{"formula": "Al3Y9O2", "sg": "P-3m1", "xc": "DFT-r2SCAN", "bulk resistivity times mean free path along the axis where the product is largest [×10⁻¹⁶ Ω m²]": 35.6, "transport spin polarization P_t [%]": 4}
{"formula": "Al2CuRh4Ni", "sg": "P4/mmm", "xc": "DFT-r2SCAN", "bulk resistivity times mean free path along the axis where the product is largest [×10⁻¹⁶ Ω m²]": 13.6, "transport spin polarization P_t [%]": 43}
{"formula": "Zn4AuPd3", "sg": "P4/mmm", "xc": "DFT-r2SCAN", "bulk resistivity times mean free path along the axis where the product is largest [×10⁻¹⁶ Ω m²]": 12.3}
{"formula": "Ag8Cr", "sg": "I4/mmm", "xc": "DFT-r2SCAN", "bulk resistivity times mean free path along the axis where the product is largest [×10⁻¹⁶ Ω m²]": 13.8, "transport spin polarization P_t [%]": -20}
{"formula": "Ta5TiC4", "sg": "C2/m", "xc": "DFT-r2SCAN", "bulk resistivity times mean free path along the axis where the product is largest [×10⁻¹⁶ Ω m²]": 35.8}
{"formula": "Ti2Te3Se", "sg": "Pm", "xc": "r²SCAN+rVV10", "bulk resistivity times mean free path along the axis where the product is largest [×10⁻¹⁶ Ω m²]": 186}
{"formula": "GaHf4C3", "sg": "P6_3/mmc", "xc": "DFT-r2SCAN", "bulk resistivity times mean free path along the axis where the product is largest [×10⁻¹⁶ Ω m²]": 106}
{"formula": "Sn3RuSr", "sg": "I4mm", "xc": "DFT-r2SCAN", "bulk resistivity times mean free path along the axis where the product is largest [×10⁻¹⁶ Ω m²]": 17.0}